Calculated properties

1. GaN(0001) with H background coverage around the reaction site, reaction CH3* + H* → CH4(g) (recombinative desorption) at two neighbouring top atoms (Ga-CH3 and Ga-H), 3/4 ML H, 1.05 nm² supercell: transition-state theory on HSE06-D3(BJ)//r2SCAN+rVV10 (remark: r2SCAN+rVV10 missed its lab check on barriers) log10 k (k in s⁻¹) at 700 °C -0.4, log10 k (k in s⁻¹) at 900 °C 1.9, log10 k (k in s⁻¹) at 1100 °C 3.6
2. N dangling bond (back-bonded to two Si atoms) with added H near the Si2N2O/Si(001) interface, 0.4 Å into the a-Si2N2O from interface 1: HISS (remark: one site in one model; a lower structure may be missing; not checked against measurements) detachment energy of hydrogen as a free atom, with the charge state staying at +1 1.92 eV, energy gained on binding a free hydrogen atom when the Fermi level lies at the valence band maximum of silicon 2.37 eV, binding energy referenced to a single H atom in vacuum (Fermi level midway between the Si VBM and CBM, positive for exothermic binding) 3.07 eV